According to r²SCAN, K2NiF4-type K₂ZnF₄ has a Bader volume averaged over K sites of 19.0 Å^3, a Bader volume averaged over Zn sites of 8.2 Å^3 and a Bader volume averaged over F sites of 15.0 Å^3.
According to r²SCAN, Ni8InSn2 (Immm) has a Bader volume averaged over Ni sites of 12.4 Å^3, a Bader volume averaged over In sites of 14.2 Å^3 and a Bader volume averaged over Sn sites of 17.2 Å^3.
At the r²SCAN level, Nb7Te6 (P-1) shows a Bader volume averaged over Nb sites of 16.5 Å^3 and a Bader volume averaged over Te sites of 32.4 Å^3.
At the r²SCAN level, Pd4Au4Bi (I4/mmm) shows a Bader volume averaged over Pd sites of 16.1 Å^3, a Bader volume averaged over Au sites of 17.9 Å^3 and a Bader volume averaged over Bi sites of 18.4 Å^3.
According to r²SCAN, Zr₆Pd₅Pt (No. 2) has a Bader volume averaged over Zr sites of 14.7 Å^3, a Bader volume averaged over Pd sites of 22.0 Å^3 and a Bader volume averaged over Pt sites of 25.2 Å^3.
At the r2SCAN+rVV10 level, GaGeAsS (No. 156) shows a Bader volume averaged over Ga sites of 15.2 Å^3, a Bader volume averaged over Ge sites of 20.2 Å^3, a Bader volume averaged over As sites of 28.3 Å^3 and a Bader volume averaged over S sites of 28.6 Å^3.
According to r²SCAN, Na₂ClF₆ (No. 14) has a Bader volume averaged over Na sites of 8.6 Å^3, a Bader volume averaged over Cl sites of 10.3 Å^3 and a Bader volume averaged over F sites of 15.8 Å^3.
According to r²SCAN, HfCo6Ge6 (P6/mmm) has a Bader volume averaged over Hf sites of 13.1 Å^3, a Bader volume averaged over Co sites of 11.2 Å^3 and a Bader volume averaged over Ge sites of 14.4 Å^3.
At the r²SCAN level, CsYP₄O₁₂ (No. 14) shows a Bader volume averaged over Cs sites of 34.5 Å^3, a Bader volume averaged over Y sites of 12.1 Å^3, a Bader volume averaged over P sites of 2.9 Å^3 and a Bader volume averaged over O sites of 15.5 Å^3.
According to r2SCAN+U, Tl₃UCl₇ (No. 1) has a Bader volume averaged over Tl sites of 33.1 Å^3, a Bader volume averaged over U sites of 18.9 Å^3 and a Bader volume averaged over Cl sites of 32.0 Å^3.
At the r2SCAN+U level, Na₃Mg₂MoO₆ (No. 12) shows a Bader volume averaged over Na sites of 7.7 Å^3, a Bader volume averaged over Mg sites of 4.6 Å^3, a Bader volume averaged over Mo sites of 9.4 Å^3 and a Bader volume averaged over O sites of 14.7 Å^3.
At the r2SCAN+rVV10 level, CH₄BaN₆O₄ (No. 2) shows a Bader volume averaged over Ba sites of 24.6 Å^3, a Bader volume averaged over C sites of 5.0 Å^3, a Bader volume averaged over O sites of 15.6 Å^3, a Bader volume averaged over N sites of 11.2 Å^3 and a Bader volume averaged over H sites of 1.7 Å^3.
According to r²SCAN, Ca₄RhIr (No. 15) has a Bader volume averaged over Ca sites of 16.8 Å^3, a Bader volume averaged over Rh sites of 37.6 Å^3 and a Bader volume averaged over Ir sites of 51.4 Å^3.
At the r²SCAN level, Na₃Ce₂NpS₆ (No. 12) shows a Bader volume averaged over Na sites of 9.7 Å^3, a Bader volume averaged over Ce sites of 20.4 Å^3, a Bader volume averaged over Np sites of 21.1 Å^3 and a Bader volume averaged over S sites of 34.1 Å^3.
According to r2SCAN+rVV10, BaP2 (C2/m) has a Bader volume averaged over Ba sites of 29.3 Å^3 and a Bader volume averaged over P sites of 32.9 Å^3.
At the r²SCAN level, Sc₃SnB (No. 221) shows a Bader volume averaged over Sc sites of 12.2 Å^3, a Bader volume averaged over Sn sites of 42.6 Å^3 and a Bader volume averaged over B sites of 21.3 Å^3.